Simulation summary

reaction IrO(Cp)* → IrO* + (Cp)* on Ir(211) / harmonic transition-state theory on optB88-vdW//rev-vdW-DF2 (remark: the same calculation in rev-vdW-DF2 missed its lab check on barriers; an adsorbate's ring lies on the surface, and has nearly left its metal; no saddle, as the path falls straight to the products) / log10 of the forward rate constant in s⁻¹ (200 °C) 13.0 / log10 of the forward rate constant in s⁻¹ (300 °C) 13.1 / log10 of the forward rate constant in s⁻¹ (400 °C) 13.1
SiH3SiHSiH3–H bond-breaking step Si3H8* → SiH3SiHSiH3* + H* on Si-terminated NbSi2(10-12) with 7.8 CH3O nm⁻² preadsorbed, slab cell with a surface area of 1.53 nm² / harmonic transition-state theory on r²SCAN+rVV10//rev-vdW-DF2 (remark: the same calculation in rev-vdW-DF2 missed its lab check on clean surfaces' barriers; the surface itself rearranges; an adsorbed state may be short-lived; it may split as it lands; the barrier may be too low, as DFT didn't follow the whole path) / log10 of the forward rate constant in s⁻¹ (200 °C) -9.5 / log10 of the forward rate constant in s⁻¹ (300 °C) -5.8 / log10 of the forward rate constant in s⁻¹ (400 °C) -3.2
reaction RhCl(CO)2* → Rh(CO)2* + Cl* on Si-terminated MnP-type RhSi(011) (axes b < a < c) precovered with 7.6 CH3 per nm², slab cell with a surface area of 1.58 nm² / harmonic transition-state theory on RPBE//rev-vdW-DF2 (remark: the surface itself rearranges; the layer rearranges into a higher form than its reference, and a lower one may exist; the barrier may be too high, as the path starts above the reactants' lowest state; the search may have missed a lower arrangement of the layer; may be too fast, as any rise to the separated fragments isn't counted; the reactant is unbound in this method, so this means little) / log10 of the forward rate constant in s⁻¹ (200 °C) 6.6 / log10 of the forward rate constant in s⁻¹ (300 °C) 7.8 / log10 of the forward rate constant in s⁻¹ (400 °C) 8.6
the reaction Rh(EtCp)(chd)* → Rh(cyclo[C(CHCH3)CHCHCHCH])(chd)* + H* on Rh(111) precovered with 7.6 O per nm², 1.57 nm² cell, chd: 1,3-cyclohexadiene / harmonic transition-state theory on rev-vdW-DF2 (remark: this method missed its lab check on clean surfaces' barriers; the layer rearranges into a lower form than its reference; includes a transfer of charge that depends on the cell, and is probably overstated; the layer has a lower arrangement that the search missed; the barrier may be too high, as the path starts above the reactants' lowest state; counts from the reactant's rearranged layer; the top may be too high, as its layer is in a higher form than the reactant's; the search may have missed a lower arrangement of the layer; may be too fast, as any rise to the separated fragments isn't counted) / log10 of the forward rate constant in s⁻¹ (200 °C) 6.4 / log10 of the forward rate constant in s⁻¹ (300 °C) 7.3 / log10 of the forward rate constant in s⁻¹ (400 °C) 8.0
AlI2_ads + CuCl_ads → AlClI2_ads + Cu_ads on mixed Al/Cu-terminated η2-CuAl(001) (b < c < a) / harmonic transition-state theory on rev-vdW-DF2 (remark: this method missed its lab check on barriers) / log10 of the forward rate constant in s⁻¹ (200 °C, per site at unit coverages) 8.6 / log10 of the forward rate constant in s⁻¹ (300 °C, per site at unit coverages) 9.3 / log10 of the forward rate constant in s⁻¹ (400 °C, per site at unit coverages) 9.8 / log10 of the backward rate constant in s⁻¹ (300 °C, per site at unit coverages) 10.7
elementary reaction SiHCl3* → SiCl3* + H* on the Si-terminated (111) surface of C54-phase TiSi2 at a preadsorbed Cl coverage of 10.3 nm⁻², slab cell with a surface area of 1.36 nm² / harmonic transition-state theory on r²SCAN+rVV10//rev-vdW-DF2 (remark: the same calculation in rev-vdW-DF2 missed its lab check on clean surfaces' barriers; the surface itself rearranges; the layer rearranges into a lower form than its reference; the layer has a lower arrangement that the search missed; the barrier may be too high, as the path starts above the reactants' lowest state; counts from the reactant's rearranged layer; the top may be too high, as its layer is in a higher form than the reactant's; may include a further rebuilding of the surface; a lower path, on which other bonds change too, may exist; may be too fast, as any rise to the separated fragments isn't counted) / log10 of the forward rate constant in s⁻¹ (200 °C) -7.2 / log10 of the forward rate constant in s⁻¹ (300 °C) -3.6 / log10 of the forward rate constant in s⁻¹ (400 °C) -1.2
reaction MoO(acac)2(OH)* → MoO2(acac)2* + H* on Mo(111), acac: acetylacetonate / harmonic transition-state theory on optB88-vdW//rev-vdW-DF2 (remark: the same calculation in rev-vdW-DF2 missed its lab check on barriers; close to its periodic image, so may depend on the cell's size; the barrier may be far too high, as the path may not begin at the reactant's lowest pose) / log10 of the forward rate constant in s⁻¹ (200 °C) -3.3 / log10 of the forward rate constant in s⁻¹ (300 °C) -0.4 / log10 of the forward rate constant in s⁻¹ (400 °C) 1.6
reaction Ru(cyclo[CH2CHCHCHCHCH])(PhEt)* → Ru(PhEt)* + cyclo[CH2CHCHCHCHCH]* on Ru(0001), PhEt: ethylbenzene / harmonic transition-state theory on RPBE//rev-vdW-DF2 (remark: an adsorbate's ring lies on the surface, and has nearly left its metal; only an estimate, as no saddle converged) / log10 of the forward rate constant in s⁻¹ (200 °C) 11.4 / log10 of the forward rate constant in s⁻¹ (300 °C) 11.8 / log10 of the forward rate constant in s⁻¹ (400 °C) 12.1
reaction NiCp(NO)* + H* → Ni(NO)* + CpH* on Ni/Si-terminated NiSi(010) (axes b < a < c) / harmonic transition-state theory on r²SCAN+rVV10//rev-vdW-DF2 (remark: the same calculation in rev-vdW-DF2 missed its lab check on barriers; the path may rise further; only an estimate, as no saddle converged) / log10 of the forward rate constant in s⁻¹ (200 °C, per site at unit coverages) -3.4 / log10 of the forward rate constant in s⁻¹ (300 °C, per site at unit coverages) -0.5 / log10 of the forward rate constant in s⁻¹ (400 °C, per site at unit coverages) 1.4 / log10 of the backward rate constant in s⁻¹ (300 °C, per site at unit coverages) -3.6
the reaction Co(tmeda)Cl2* + SiH3* → Co(tmeda)Cl* + SiH3Cl* on Co/Si-terminated CoSi2(110), tmeda: tetramethylethylenediamine / harmonic transition-state theory on optB88-vdW//rev-vdW-DF2 (remark: the same calculation in rev-vdW-DF2 missed its lab check on barriers; only an estimate, as no saddle converged; further bonds break past the saddle) / log10 of the forward rate constant in s⁻¹ (200 °C, per site at unit coverages) 6.7 / log10 of the forward rate constant in s⁻¹ (300 °C, per site at unit coverages) 7.8 / log10 of the forward rate constant in s⁻¹ (400 °C, per site at unit coverages) 8.7 / log10 of the backward rate constant in s⁻¹ (300 °C, per site at unit coverages) 8.5
the reaction CH3N(CH2)CH2* → CH3N(CH)CH2* + H* on Al-terminated Ni2Al3(10-11) / harmonic transition-state theory on RPBE//rev-vdW-DF2 / log10 of the forward rate constant in s⁻¹ (200 °C) 3.9 / log10 of the forward rate constant in s⁻¹ (300 °C) 5.7 / log10 of the forward rate constant in s⁻¹ (400 °C) 7.0 / log10 of the backward rate constant in s⁻¹ (300 °C, per site at unit coverages) 8.0
surface reaction SiCl4_ad → SiCl3_ad + Cl_ad on Si-terminated NiSi2(111) in the presence of 15.6 coadsorbed Ni per nm², slab cell with a surface area of 1.15 nm² / harmonic transition-state theory on optB88-vdW//rev-vdW-DF2 (remark: the same calculation in rev-vdW-DF2 missed its lab check on clean surfaces' barriers; DFT didn't follow the whole path) / log10 of the forward rate constant in s⁻¹ (200 °C) 10.2 / log10 of the forward rate constant in s⁻¹ (300 °C) 10.7 / log10 of the forward rate constant in s⁻¹ (400 °C) 11.0 / log10 of the backward rate constant in s⁻¹ (300 °C, per site at unit coverages) 1.7 / log10 of the reaction probability per collision from the gas (300 °C) 0.0
Al(CH3)–Br bond-breaking step Al(CH3)Br* → Al(CH3)* + Br* on Al-terminated D023-ZrAl3(110) / harmonic transition-state theory on optB88-vdW//rev-vdW-DF2 (remark: the same calculation in rev-vdW-DF2 missed its lab check on barriers) / log10 of the forward rate constant in s⁻¹ (200 °C) 11.7 / log10 of the forward rate constant in s⁻¹ (300 °C) 11.8 / log10 of the forward rate constant in s⁻¹ (400 °C) 11.9 / log10 of the backward rate constant in s⁻¹ (300 °C, per site at unit coverages) 11.1
the reaction SiI* → I* + Si* on Si-terminated Mo5Si3(110) / harmonic transition-state theory on optB88-vdW//rev-vdW-DF2 (remark: the same calculation in rev-vdW-DF2 missed its lab check on barriers; an earlier saddle may be higher) / log10 of the forward rate constant in s⁻¹ (200 °C) 11.9 / log10 of the forward rate constant in s⁻¹ (300 °C) 12.0 / log10 of the forward rate constant in s⁻¹ (400 °C) 12.1 / log10 of the backward rate constant in s⁻¹ (300 °C, per site at unit coverages) 9.1
reaction Co(acac)2* → Co(acac)* + acac* on Co/Si-terminated CoSi(100) precovered with 20.5 Co per nm², 1.56 nm² cell, acac: acetylacetonate / harmonic transition-state theory on RPBE//rev-vdW-DF2 (remark: may include the slab's own magnetism; only an estimate, as no saddle converged; may be too fast, as any rise to the separated fragments isn't counted) / log10 of the forward rate constant in s⁻¹ (200 °C) -4.6 / log10 of the forward rate constant in s⁻¹ (300 °C) -1.6 / log10 of the forward rate constant in s⁻¹ (400 °C) 0.6 / log10 of the reaction probability per collision from the gas (300 °C) -21.5
reaction Ru(acac)2(CO)2* → Ru(acac)(CO)2* + acac* on Al-terminated RuAl(100) precovered with 1.9 CH3CH(CH2)CH3 per nm², 1.61 nm² cell, acac: acetylacetonate / harmonic transition-state theory on RPBE//rev-vdW-DF2 (remark: may be too fast, as any rise to the separated fragments isn't counted) / log10 of the forward rate constant in s⁻¹ (200 °C) 13.0 / log10 of the forward rate constant in s⁻¹ (300 °C) 13.1 / log10 of the forward rate constant in s⁻¹ (400 °C) 13.1